- (111) BaTiO₃/BaZrO₃ perovskite SL, 3 and 1 cation planes in turn, stress-free, space group Cm, pseudocubic axes a ≤ b ≤ c: r2SCAN+rVV10 (remark: not checked against measurements; functionals give different space groups; the cell is polar, so this may be a frozen ferroelectric's response) ionic polarization from formal charges 14.9 μC/cm²
- 8-formula-unit perovskite BaTiO₃ cell containing 1 Zn and 2 Nb in place of Ti atoms, lowest arrangement found, stress-free, space group Cm, pseudocubic axes a ≤ b ≤ c: PBEsol (remark: not checked against measurements; the cell is polar, so this may be a frozen ferroelectric's response; includes local shifts around the defects) ionic polarization from formal charges 17.3 μC/cm²